* monoclinic Ba$_3$InN (barium indium nitride) (C2/m), (100)-oriented surface: r2SCAN meta-GGA work function 2.58 eV